DFT results

PBEsol on HSE06 geometries gives the B–N complex (B_Si–N_O) in alpha-quartz SiO2 (charge +1, spin 1/2, about C1 symmetry, nucleus: O with 1 B at 1.32 Å and 1 Si at 1.65 Å, 2.4 Å from the atom with the most spin) an isotropic ¹⁷O hyperfine coupling a of -9.57 MHz, an axial ¹⁷O hyperfine coupling b (A∥ = a + 2b) of -2.35 MHz, a quadrupole coupling eQVzz/h of ¹⁷O of -4.79 MHz and a net spin on the atom (in its Voronoi cell) of 0.014 electrons.
ωB97M-V//PBE0-D3(BJ) gives the gas-phase reaction SnCl3(StBu) → SnCl3(SH) + Me2C=CH2 (remark: not checked against measurements) an activation enthalpy at 298 K (one step) of 175.0 kJ/mol, a Gibbs energy of activation at 298 K and 1 bar (one step) of 169 kJ/mol, a Gibbs energy of activation at 500 K and 1 bar (one step) of 166 kJ/mol and a Gibbs energy of activation at 700 K and 1 bar (one step) of 163 kJ/mol.
DFT-PBEsol gives interstitial F at the Al3Sc(111)/Ti(0001) coincidence interface (Γ = 1/0.87 atoms/nm², 1:4 interface supercell, twisted by 0°, Ti lattice strained -1.6% and -1.6%) (remark: not checked against measurements; an idealized interface, with no sites tried inside the Ti) a segregation energy from an interstitial site in bulk Al3Sc (negative if bound) (most stable site) of -1.38 eV.
HSE06 ΔSCF on r²SCAN geometries predicts that the Si–vacancy complex (Si_As–V_Ga) in As1 Ga1 (charge -2, atom: Ga with 1 Si at 2.40 Å and 3 As at 2.45 to 2.50 Å, 2.4 Å from the defect) (remark: such values missed their lab check, which had only other elements; one k-point can split like atoms by about 0.3 eV) has a core-level Ga 2p binding-energy shift (relative to the perfect crystal) of -0.61 eV.